First-principles data

MgSc2HfN4 [P2/m] | DFT-PBEsol | ΘD (elastic): 730.4 K